Computed values

At the r2SCAN level, bismuth molybdenum oxide (BiMoO4) (C2/c) shows a net magnetic moment μ of 0.15 μB per atom.